At the rev-vdW-DF2//r2SCAN+rVV10 level, the reaction Hf(NMe2)3* → Hf(NMe2)2* + NMe2* (further dissociation; following Hf(NMe2)4 → Hf(NMe2)3* + NMe2*; the grafted Hf is bonded to three O of the surface) on clean anatase TiO2(101) surface (surface supercell of 1.16 nm²) (remark: not checked against measurements) shows a forward activation energy of 2.34 eV, a reverse activation energy of 1.08 eV and a ΔE‡_overall, largest rise from any state to a subsequent one of 2.34 eV.

According to RPBE//r2SCAN+rVV10, the reaction SiHCl3(g) → SiCl3* + H* (dissociative adsorption) at two neighbouring rebonded atoms at a step's foot (bare Si and bare Si) on 2×1-reconstructed Si(001) with rebonded SB steps, otherwise H-terminated (surface supercell of 4.73 nm²) (remark: r2SCAN+rVV10 missed its lab check on barriers) has an activation barrier from the adsorbed state of 0.04 eV, an E_TS − E(separated reactants) of 0.22 eV, a reverse activation energy of 2.18 eV and a ΔE‡_overall, largest rise from any state to a subsequent one of 0.22 eV.

According to r2SCAN+rVV10, the reaction SiH2Cl2(g) → SiH2Cl* + Cl* (dissociative adsorption) at the two atoms of one dimer (bare Si and bare Si) on Si(001)-(2×1) with H on the surrounding sites and one Ge atom in the nearest non-bonded equivalent top-layer site (surface supercell of 2.36 nm²) (remark: this method missed its lab check on barriers) has an activation barrier from the adsorbed state of 0.05 eV, an E_TS − E(separated reactants) of -0.34 eV, a reverse activation energy of 1.99 eV and a ΔE‡_overall, largest rise from any state to a subsequent one of 0.05 eV.

At the rev-vdW-DF2//r2SCAN+rVV10 level, the reaction O-H* + RuO4 → O* and (RuO4·H)* on amorphous MoO3, OH coverage 4.1 nm⁻² (native MoOx model) (supercell area of 1.46 nm²) (remark: r2SCAN+rVV10 missed its lab check on barriers; a lower path may exist; one patch of a glass that a learned potential made) shows an E_a from the adsorbed state of 1.12 eV and an energy of the transition state with respect to the separated reactants of 0.77 eV.

At the rev-vdW-DF2//r2SCAN+rVV10 level, the reaction Si2H6(g) → Si2H5* + H* (dissociative adsorption) at the two atoms of one dimer (bare Si and bare Si) on clean Si(001)-2×1 with one C atom just underneath the site (surface supercell of 2.36 nm²) (remark: r2SCAN+rVV10 missed its lab check on barriers) shows an activation barrier from the adsorbed state of 0.25 eV, an E_TS − E(separated reactants) of -0.33 eV, a reverse activation energy of 1.97 eV and a ΔE‡_overall, largest rise from any state to a subsequent one of 0.25 eV.

At the rev-vdW-DF2//r2SCAN+rVV10 level, the etch step (*NH)(*O)2SiF + H2O(g) → (*NH)(*O)SiF(OH) + *OH (H2O breaking the Si-O back bond; NH in place of one of the site's O neighbours) on α-cristobalite SiO2 cut along the (101) plane and hydroxylated to 4.9 Q³ Si–OH groups per nm² (in-plane cell area of 1.63 nm²) (remark: r2SCAN+rVV10 missed its lab check on barriers; a higher saddle may lie on the way) shows an energy barrier from the adsorbed reactants to the transition state of 1.67 eV, an energy of the transition state with respect to the infinitely separated reactants of 1.03 eV and a reverse activation energy of 1.05 eV.

According to r2SCAN+rVV10, the reaction SiMe3(OMe) → C4H11OSi* + H* (by C-H scission; SiMe3(OMe) = methoxytrimethylsilane) on Cu(111) (clean surface) (supercell area of 0.88 nm²) (remark: this method missed its lab check on barriers) has an E_a from the adsorbed state of 1.22 eV and an energy of the transition state with respect to the separated reactants of 0.53 eV.

According to r2SCAN+rVV10, the reaction Al-O + H2O → Al-OH + H-O of one molecule with one Al-O bond in amorphous-phase Zr2Al2O7 (for a representative 1.82 Å bond between the Al under attack (bound to 5 O) and the leaving-group O (bound to 1 Al and 2 Zr, at 108° and 136° to the bond)) (remark: barely checked against measurements; a learned potential made the glass; other bonds change too; probably about 0.2 eV too low, to judge by coupled cluster on molecules; the search is unsure in glasses with a metal; includes the molecule's move from another atom, where it may react more easily; next to no barrier is left with zero-point energy; the attacked bond doesn't fully break; a higher saddle may lie on the way) has a ΔE‡ relative to the molecule's lowest minimum beside the bond of 0.09 eV.

According to ωB97M-V//r2SCAN+rVV10, the etch step *Hf + *OH + HF(g) + H2O(g) → *Hf-F + H2O(g) + H2O(g) (HF turning OH into H2O, with H2O as the proton's relay) on hydroxylated monoclinic HfO2(001), with 7.6 bridging OH per nm² (cell area 1.06 nm²) (remark: not checked against measurements; a lower path may exist; the barrier may be largely the molecule's release from another site) has an intrinsic activation energy (relative to the adsorbed reactant) of 0.16 eV, an E_TS − E_separated reactants of -1.33 eV and a reverse barrier height referenced to the adsorbed products of 0.29 eV.

At the r2SCAN+rVV10 level, the reaction O-Hf(NEtMe)3* + H2O → O-Hf(NEtMe)2(OH)* + HNEtMe (co-reactant's ligand exchange; following O-H* + Hf(NEtMe)4 → O-Hf(NEtMe)3* + HNEtMe; the grafted Hf is bonded to one O and two OH of the surface) on hydroxylated α-Al2O3(0001) surface (15.3 bridging OH nm⁻²) (surface supercell of 1.37 nm²) (remark: this method missed its lab check on barriers) shows an activation barrier from the adsorbed state of 0.86 eV, an E_TS − E(separated reactants) of 0.20 eV and an E_b,rev referenced to the adsorbed products of 1.49 eV.

According to rev-vdW-DF2//r2SCAN+rVV10, the reaction CH3S* → CH3* + S* at a full inhibitor layer of methanethiol (bound by MeSH → CH3S* + ½ H2; 6.2 per nm²) on bare TiN(100) slab (supercell area of 1.78 nm²) (remark: r2SCAN+rVV10 missed its lab check on layers' densities and losses) has a barrier height of 1.80 eV.

According to ωB97M-V//r2SCAN+rVV10, the reaction Mg(C5H5)2(g) → MgC5H5* + C5H5* (dissociative adsorption; MgC5H5 goes to the As atom and C5H5 to the Al atom) at two bonded surface atoms (bare Al and bare As) on clean AlAs(110) surface (surface supercell of 1.36 nm²) (remark: r2SCAN+rVV10 missed its lab check on barriers; the saddle covers only part of the step) has an activation barrier from the adsorbed state of 0.12 eV and an E_TS − E(separated reactants) of -1.06 eV.

According to RPBE//r2SCAN+rVV10, the reaction MoCl3* → MoCl2* + Cl* (further dissociation; following MoCl5 → MoCl4* + Cl* and then MoCl4* → MoCl3* + Cl*; the grafted Mo is bonded to three Mo of the surface) on clean molybdenum (110) surface (surface supercell of 1.12 nm²) (remark: not checked against measurements) has a forward activation energy of -0.03 eV and a reverse activation energy of 0.49 eV.

At the r2SCAN+rVV10 level, the reaction GeH3C4H9(g) → GeH2C4H9* + H* (dissociative adsorption) at two bonded surface atoms (bare Ge and bare Ge) on otherwise H-covered Ge(110) (1.36 nm² cell) (remark: this method missed its lab check on barriers) shows an activation barrier from the adsorbed state of 0.69 eV, an E_TS − E(separated reactants) of 0.10 eV, a reverse activation energy of 2.01 eV and a ΔE‡_overall, largest rise from any state to a subsequent one of 0.69 eV.

At the rev-vdW-DF2//r2SCAN+rVV10 level, the reaction [C11H19O2]* + MoCl5 → Cl* + [C11H19O2]MoCl4 at a full inhibitor layer of 2,2,6,6-tetramethyl-3,5-heptanedione (enol) (bound by Hthd + NH2* → C11H19O2* + NH3; 1.7 per nm²), less one molecule per cell, on amorphous Si3N4 with 4.3 NH2 and 4.3 NH per nm² (1.16 nm² cell) (remark: not checked against measurements; a higher saddle may lie on the way; from a constrained structure, not a true saddle; its edge-sharing tetrahedra may be unusually reactive; one patch of a glass that a learned potential made; the adsorbed precursor is ionized, so this holds only at about one per cell; the reference layer relaxed to a lower form; the slab has a lower form) shows an E_a from the adsorbed state of 3.41 eV.

At the HSE06-D3(BJ)//r2SCAN+rVV10 level, the reaction aniline → NHPh* + H* (by N-H scission) on hydroxylated hexagonal La2O3(0001) slab with a surface OH concentration of 10.0 nm⁻² (supercell area of 1.20 nm²) (remark: r2SCAN+rVV10 missed its lab check on barriers; includes a rearrangement of the surface; the slab has a lower form; the surface has many forms, and lower ones may exist) shows an E_a from the adsorbed state of 0.36 eV.

At the r2SCAN+rVV10 level, the reaction HfCp2Me2 → Hf(C5H5)2Me* + Me* (HfCp2Me2 = bis(cyclopentadienyl)dimethylhafnium) on hydroxylated m-ZrO2(-111) with 4.5 bridging OH/nm² (supercell area of 1.33 nm²) (remark: this method missed its lab check on barriers; a lower path may exist; includes a rearrangement of the surface) shows an E_a from the adsorbed state of 0.58 eV.

At the RPBE//r2SCAN+rVV10 level, the reaction Sn (second layer) + Ge (top layer) → Sn (top layer) + Ge (second layer) (direct exchange between the top two layers; the two bonded atoms swap places directly, with no adatom or vacancy to help) on clean Ge(001)-2×1 (2.56 nm² cell) (remark: not checked against measurements; a bare dimer is flat rather than buckled in some state; a structure isn't fully relaxed; its electronic state is in doubt) shows a forward activation energy of 0.97 eV, a reverse activation energy of 1.20 eV and a ΔE‡_overall, largest rise from any state to a subsequent one of 1.02 eV.

At the ωB97M-V//r2SCAN+rVV10 level, the reaction O-H* + SiMe3(NMe2) → O-SiMe3* + HNMe2 (first ligand exchange) on hydroxylated MgO (111) surface carrying 13.1 bridging OH per square nanometre (surface supercell of 0.91 nm²) (remark: r2SCAN+rVV10 missed its lab check on barriers; a lower path may exist; other bonds change too; the saddle covers only part of the step) shows an activation barrier from the adsorbed state of 2.03 eV, an E_TS − E(separated reactants) of 1.39 eV, an E_b,rev referenced to the adsorbed products of 2.80 eV and an overall activation energy, largest rise from any state to a later one, with desorption included of 2.03 eV.

At the rev-vdW-DF2//r2SCAN+rVV10 level, the ligand transfer F* + SiCl2(CH3)2 → Cl* + SiFCl(CH3)2, which hands Cl to a top Ga atom (originally bonded to 5 F) on GaF3(01-12), fivefold site (cell area 2.01 nm²) (remark: r2SCAN+rVV10 missed its lab check on barriers) shows an intrinsic activation energy (relative to the adsorbed reactant) of 0.48 eV, an E_TS − E_separated reactants of -0.42 eV and a reverse barrier height referenced to the adsorbed products of 0.88 eV.

According to r2SCAN+rVV10, the ligand transfer F* + Al(CH3)3 → CH3* + AlF(CH3)2, which hands CH3 to a top Al atom (originally bonded to 5 F) on α-AlF3(01-12), 5c site (cell area 1.92 nm²) (remark: this method missed its lab check on barriers; a lower path may exist; no saddle was found) has an intrinsic activation energy (relative to the adsorbed reactant) of 2.66 eV.

At the ωB97M-V//r2SCAN+rVV10 level, the etch step *Ga + *OH + HF(g) + H2O(g) → *Ga-F + H2O(g) + H2O(g) (HF turning OH into H2O, with H2O as the proton's relay) on (0001)-oriented GaN whose top Ga sites are 75% OH-covered and otherwise H2O-covered (cell area 1.05 nm²) (remark: not checked against measurements; a barrierless path may exist; a lower path may exist; other bonds change too; the polar slab has an unscreened field; the surface is metastable, as it has a lower form) shows an intrinsic activation energy (relative to the adsorbed reactant) of 0.57 eV and an overall energy barrier, desorption included (largest energy rise from any state to any later state) of 1.00 eV.

At the HSE06-D3(BJ)//r2SCAN+rVV10 level, the ligand transfer F* + SiHCl(CH3)2 → Cl* + SiHF(CH3)2, which hands Cl to the added Hf atom (originally bonded to 6 F) on HfF4(100) with one added HfF4 unit (cell area 1.52 nm²) (remark: r2SCAN+rVV10 missed its lab check on barriers) shows an intrinsic activation energy (relative to the adsorbed reactant) of 0.80 eV, an E_TS − E_separated reactants of 0.00 eV, a reverse barrier height referenced to the adsorbed products of 0.92 eV and an overall energy barrier, desorption included (largest energy rise from any state to any later state) of 0.80 eV.

According to ωB97M-V//r2SCAN+rVV10, the reaction Mo(cht)(CO)3 → Mo(cht)(CO)2* + CO (Mo(cht)(CO)3 = tricarbonyl(cycloheptatriene)molybdenum) on amorphous Ta2O5 with 4.7 OH per nm² (1.27 nm² cell) (remark: r2SCAN+rVV10 missed its lab check on barriers; one patch of a glass that a learned potential made; other bonds change too; the slab has a lower form) has an E_a from the adsorbed state of 1.57 eV and an energy of the transition state with respect to the separated reactants of 0.13 eV.